Calculated properties

With HSE, we obtain for trigonal Tl<sub>2</sub>S (thallium(I) sulfide) (P-3m1) a computed VBM–CBM gap of 0.00 eV. As measured, Tl2S (R-3) has a band gap of 1.2 eV.

Calculations on W3Te2S4 (Fmm2) with DD-r²SCANH with spin-orbit coupling yield a computed VBM–CBM gap of 1.21 eV.

With GW (G₀W₀@r²SCAN), we obtain for orthorhombic BeCN<sub>2</sub> (Cmc2<sub>1</sub>) (start: r²SCAN) a computed VBM–CBM gap of 2.50 eV.

Calculations on orthorhombic TlCuSe<sub>4</sub> (P2<sub>1</sub>2<sub>1</sub>2<sub>1</sub>) with DD-r²SCANH with spin-orbit coupling yield a computed VBM–CBM gap of 1.14 eV.

Calculations on hexagonal NaGaSnP<sub>2</sub> (P6<sub>3</sub>mc) with HSE yield a computed VBM–CBM gap of 1.19 eV.

Calculations on triclinic Ba<sub>2</sub>RuC<sub>18</sub>H<sub>18</sub>Cl<sub>6</sub> (P-1) with HSE yield a computed VBM–CBM gap of 3.29 eV.

With HSE, we obtain for triclinic ordered Ta<sub>1.5</sub>Nb<sub>0.5</sub>O<sub>3</sub> (P-1) a computed VBM–CBM gap of 0.95 eV.

Calculations on triclinic CsGe<sub>2</sub>Br<sub>5</sub> (P1) with DD-RSH-CAM with spin-orbit coupling yield a computed VBM–CBM gap of 2.79 eV.

With DD-RSH-CAM with spin-orbit coupling, we obtain for CuAl5S8 (F-43m) a computed VBM–CBM gap of 3.00 eV.

Calculations on tetragonal Pb<sub>2</sub>OF<sub>2</sub> (P4<sub>2</sub>/nmc) with G0W0 with spin-orbit coupling yield a computed VBM–CBM gap of 4.65 eV.

With HSE, we obtain for tetragonal CdAsP (P4<sub>1</sub>2<sub>1</sub>2) a computed VBM–CBM gap of 1.99 eV.

Calculations on CaNi2Cu2Si (Cmmm) with r²SCAN yield a computed VBM–CBM gap of 0.00 eV.

With r²SCAN, we obtain for RaTiO3 (R3m) a computed VBM–CBM gap of 3.27 eV.

Calculations on monoclinic K<sub>2</sub>CuVSe<sub>2</sub>S<sub>2</sub> (C2/c) with HSE yield a computed VBM–CBM gap of 2.02 eV.

Calculations on RbTaS2 (P63/mmc) with DD-r²SCANH with spin-orbit coupling yield a computed VBM–CBM gap of 1.23 eV.

With HSE, we obtain for monoclinic Y<sub>2</sub>Ge<sub>2</sub>O<sub>7</sub> (yttrium pyrogermanate) (C2/m) a computed VBM–CBM gap of 5.93 eV.

With HSE, we obtain for Cs3AlCH2Te2 (Pbca) a computed VBM–CBM gap of 3.06 eV.

Calculations on LaTiSiO4N (Cc) with r²SCAN+rVV10 yield a computed VBM–CBM gap of 2.09 eV.

With HSE, we obtain for orthorhombic GeSb<sub>2</sub>O<sub>5</sub> (Cmc2<sub>1</sub>) a computed VBM–CBM gap of 3.62 eV.

With HSE, we obtain for orthorhombic NaGeB<sub>6</sub> (Imma) a computed VBM–CBM gap of 2.76 eV.

With r²SCAN, we obtain for trigonal RbAu<sub>2</sub>In<sub>3</sub> (P-3m1) a computed VBM–CBM gap of 0.00 eV.

Calculations on rhombohedral (H<sub>3</sub>O)NO<sub>3</sub> (nitric acid monohydrate) (R-3) with HSE yield a computed VBM–CBM gap of 5.57 eV.

Calculations on orthorhombic IrZnGa (Fdd2) with HSE yield a computed VBM–CBM gap of 0.00 eV.

With HSE, we obtain for NaMg7V2O9F (P4/mmm) a computed VBM–CBM gap of 2.21 eV.